DFT results

Formula, Case, Theory, Remark, Piezoelectric stress constant e33 [C/m²], Piezoelectric stress constant e31 [C/m²], Piezoelectric stress constant e15 [C/m²], "Effective piezoelectric stress coefficient e31,f of a clamped film [C/m²]"
"AlN (wurtzite), Mg content 16.7% and Ta content 8.33% of cation sites", "zero external stress, random alloy modelled by one Al36Mg8Ta4N48 SQS, no domain walls", r²SCAN, not checked against measurements, 1.75, -0.55, -0.26, -1.22
w-AlN with 18.8% Zr and 6.25% compensating vacancies on the cation sublattice, "zero external stress, random alloy modelled by one Al36Zr9N48 SQS, no domain walls", PBEsol, not checked against measurements, 2.11, -0.57, -0.31, -1.61